With PBEsol, we obtain for Ag (Fm-3m) (remark: doubtful) an average distance from each atom to its closest neighbor of 2.867 angstrom and an average distance from the Ag site to its 12 nearest neighbors of 2.867 angstrom.
With PBE, we obtain for potassium iron selenide (KFeSe$_{2}$) (C2/c) (+3% biaxial strain in the (001) plane, other dimensions held) (remark: not the ground state) an average distance from each atom to its closest neighbor of 2.625 angstrom, a minimum distance from K to its nearest neighbors of 3.484 angstrom and a longest center-to-vertex distance in the K coordination polyhedron of 3.676 angstrom.
With PBEsol, we obtain for ordered Sn$_{0.5}$Ge$_{0.5}$ (R3m) (+3% biaxial strain in the (0001) plane, other dimensions held) an average distance from each atom to its closest neighbor of 2.650 angstrom, a minimum distance from Sn to its nearest neighbors of 2.677 angstrom and a longest center-to-vertex distance in the Sn coordination polyhedron of 2.861 angstrom.
Calculations on scandium niobium oxide (ScNbO$_{4}$) (P$\bar{4}$m2) (on the lattice of YNbO4) with LDA (remark: doubtful) yield an average distance from each atom to its closest neighbor of 2.015 angstrom.
With PBE, we obtain for barium strontium ruthenium oxide (BaSrRu$_{2}$O$_{6}$) (Amm2) (+1.5% biaxial strain in the (100) plane, other dimensions held) an average distance from each atom to its closest neighbor of 2.145 angstrom, a minimum distance from O to its nearest neighbors of 1.955 angstrom and a longest center-to-vertex distance in the O coordination polyhedron of 2.095 angstrom.
With LDA, we obtain for the Mn-Ni-Cu compound MnNi$_{2}$Cu (Cmmm) (+1% uniaxial strain along [100], other dimensions held) an average distance from each atom to its closest neighbor of 2.451 angstrom, a minimum distance from Mn to its nearest neighbors of 2.451 angstrom and a longest center-to-vertex distance in the Mn coordination polyhedron of 2.514 angstrom.
Calculations on the Au-Ag-Hg compound AuAgHg$_{2}$ (Pmm2) (-2.25% biaxial strain in the (001) plane, other dimensions held) with PBEsol yield an average distance from each atom to its closest neighbor of 2.879 angstrom, a minimum distance from Ag to its nearest neighbors of 2.876 angstrom and a longest center-to-vertex distance in the Ag coordination polyhedron of 3.019 angstrom.
Calculations on yttrium indium aluminum nitride (Y$_{6}$InAlN$_{8}$) (C2/m) (+1.5% uniaxial strain along [100], other dimensions held) with PBEsol yield an average distance from each atom to its closest neighbor of 2.338 angstrom, a minimum distance from Al to its nearest neighbors of 2.209 angstrom and a longest center-to-vertex distance in the Al coordination polyhedron of 2.269 angstrom.
Calculations on CoNi2Cu3 (Pmmm) (-3% uniaxial strain along [010], other dimensions held) with PBE yield an average distance from each atom to its closest neighbor of 2.472 angstrom, a minimum distance from Cu to its nearest neighbors of 2.497 angstrom and a longest center-to-vertex distance in the Cu coordination polyhedron of 2.605 angstrom.
With PBEsol, we obtain for FeB-type HfSi (+2.4% biaxial strain in the (100) plane, other dimensions held) an average distance from each atom to its closest neighbor of 2.621 angstrom, a minimum distance from Si to its nearest neighbors of 2.513 angstrom and a longest center-to-vertex distance in the Si coordination polyhedron of 2.900 angstrom.
With PBE, we obtain for Hg2Mn2N (Cmmm) (on the lattice of Mg2Mn2N) an average distance from each atom to its closest neighbor of 2.196 angstrom and an average distance from the Hg site to its 2 nearest neighbors of 2.177 angstrom.
Calculations on ordered PbTe$_{0.5}$S$_{0.5}$ (P4/mmm) (+5.4% shear strain between [110] and [001]) with PBE yield an average distance from each atom to its closest neighbor of 3.160 angstrom, a minimum distance from S to its nearest neighbors of 3.160 angstrom and a longest center-to-vertex distance in the S coordination polyhedron of 3.161 angstrom.
Calculations on InGaPSb (Pmm2) (+1.6% biaxial strain in the (010) plane, other dimensions held) with PBEsol yield an average distance from each atom to its closest neighbor of 2.547 angstrom, a minimum distance from Sb to its nearest neighbors of 2.639 angstrom and a longest center-to-vertex distance in the Sb coordination polyhedron of 2.791 angstrom.
With LDA, we obtain for a nanosheet of ordered GaSe$_{0.5}$S$_{0.5}$ (-1% biaxial strain in its plane) an average distance from each atom to its closest neighbor of 2.361 angstrom, a thickness between the outermost atoms of 4.678 angstrom, a minimum distance from Ga to its nearest neighbors of 2.321 angstrom and a longest center-to-vertex distance in the Ga coordination polyhedron of 2.402 angstrom.
With PBEsol, we obtain for BaSrIrO4 (I4mm) (+3% shear strain between [100] and [001]) an average distance from each atom to its closest neighbor of 2.155 angstrom, a minimum distance from Ba to its nearest neighbors of 2.522 angstrom and a longest center-to-vertex distance in the Ba coordination polyhedron of 2.878 angstrom.
With PBEsol, we obtain for potassium hafnium fluoride (K$_{2}$HfF$_{6}$) (C2/c) (+2% biaxial strain in the (001) plane, other dimensions held) an average distance from each atom to its closest neighbor of 2.211 angstrom, a minimum distance from Hf to its nearest neighbors of 2.034 angstrom and a longest center-to-vertex distance in the Hf coordination polyhedron of 2.200 angstrom.
With LDA, we obtain for chromium telluride (Cr$_{5}$Te$_{8}$) (C2/m) (+2% biaxial strain in the (001) plane, other dimensions held) an average distance from each atom to its closest neighbor of 2.652 angstrom, a minimum distance from Cr to its nearest neighbors of 2.633 angstrom and a longest center-to-vertex distance in the Cr coordination polyhedron of 2.826 angstrom.
With r2SCAN, we obtain for cobalt platinum silicide (CoPtSi$_{4}$) (R$\bar{3}$m) (on the lattice of CoNiSi4) an average distance from each atom to its closest neighbor of 2.238 angstrom and an average distance from the Pt site to its 8 nearest neighbors of 2.382 angstrom.
With PBE, we obtain for ruthenium cobalt silicide (RuCo$_{3}$Si$_{4}$) (R3) (+2% biaxial strain in the (0001) plane, other dimensions held) an average distance from each atom to its closest neighbor of 2.337 angstrom, a minimum distance from Co to its nearest neighbors of 2.314 angstrom and a longest center-to-vertex distance in the Co coordination polyhedron of 2.850 angstrom.
Calculations on HfGeO4 (I41md) (on the lattice of HfSnO4) with PBE yield an average distance from each atom to its closest neighbor of 2.007 angstrom and an average distance from the Ge site to its 6 nearest neighbors of 2.042 angstrom.
With PBEsol, we obtain for lanthanum chromium oxide (La$_{2}$CrO$_{6}$) (I$\bar{4}$2m) (on the lattice of La2MoO6) (remark: doubtful) an average distance from each atom to its closest neighbor of 2.000 angstrom and an average distance from the Cr site to its 4 nearest neighbors of 1.652 angstrom.
Calculations on hafnium platinum germanide (HfPtGe$_{2}$) (Pmn2$_{1}$) (+2% biaxial strain in the (001) plane, other dimensions held) with r2SCAN yield an average distance from each atom to its closest neighbor of 2.640 angstrom, a minimum distance from Ge to its nearest neighbors of 2.600 angstrom and a longest center-to-vertex distance in the Ge coordination polyhedron of 2.897 angstrom.
Calculations on olivine-type MgAl$_{2}$S$_{4}$ (+2.25% biaxial strain in the (010) plane, other dimensions held) with PBEsol yield an average distance from each atom to its closest neighbor of 2.341 angstrom, a minimum distance from S to its nearest neighbors of 2.255 angstrom and a longest center-to-vertex distance in the S coordination polyhedron of 2.661 angstrom.
With PBEsol, we obtain for In$_{2}$GeSiO$_{7}$ (Cm) (+3.6% biaxial strain in the (001) plane, other dimensions held) an average distance from each atom to its closest neighbor of 1.790 angstrom, a minimum distance from In to its nearest neighbors of 2.162 angstrom and a longest center-to-vertex distance in the In coordination polyhedron of 2.307 angstrom.
Calculations on the Ru-Ni-Cu-Al compound RuNiCuAl$_{2}$ (I4mm) (on the lattice of RuNiAgAl2) with PBE yield an average distance from each atom to its closest neighbor of 2.537 angstrom and an average distance from the Cu site to its 14 nearest neighbors of 2.831 angstrom.
With r2SCAN, we obtain for the Ti-Ta-Mo compound TiTa$_{3}$Mo$_{4}$ (Cmm2) (+1% biaxial strain in the (010) plane, other dimensions held) an average distance from each atom to its closest neighbor of 2.735 angstrom, a minimum distance from Mo to its nearest neighbors of 2.698 angstrom and a longest center-to-vertex distance in the Mo coordination polyhedron of 3.252 angstrom.
Calculations on Pd3Pt3GeSi2 (P-6) (on the lattice of Pd3Ni3GeSi2) with PBEsol yield an average distance from each atom to its closest neighbor of 2.354 angstrom and an average distance from the Pt site to its 4 nearest neighbors of 2.333 angstrom.
With PBEsol, we obtain for a nanosheet of Hf$_{2}$V$_{2}$S$_{3}$Se$_{5}$ (on the lattice of Hf2Sn2S3Se5) an average distance from each atom to its closest neighbor of 2.485 angstrom, a thickness between the outermost atoms of 3.044 angstrom and an average distance from the V site to its 6 nearest neighbors of 2.531 angstrom.
With r2SCAN, we obtain for gold germanide (Au$_{3}$Ge) (Fm$\bar{3}$m) (on the lattice of Au3Cd) an average distance from each atom to its closest neighbor of 2.872 angstrom and an average distance from the Ge site to its 8 nearest neighbors of 2.872 angstrom.
With PBE, we obtain for platinum silver tin antimonide (PtAgSnSb) (Pmn2$_{1}$) (on the lattice of CoAgSnSb) an average distance from each atom to its closest neighbor of 2.742 angstrom and an average distance from the Pt site to its 10 nearest neighbors of 2.893 angstrom.
With PBE, we obtain for sphalerite ZnSe (+3% biaxial strain in the (111) plane, other dimensions held) an average distance from each atom to its closest neighbor of 2.510 angstrom, a minimum distance from Zn to its nearest neighbors of 2.510 angstrom and a longest center-to-vertex distance in the Zn coordination polyhedron of 2.542 angstrom.
Calculations on CuZn (R-3m) (+2.25% biaxial strain in the (0001) plane, other dimensions held) with PBEsol yield an average distance from each atom to its closest neighbor of 2.591 angstrom, a minimum distance from Zn to its nearest neighbors of 2.591 angstrom and a longest center-to-vertex distance in the Zn coordination polyhedron of 2.679 angstrom.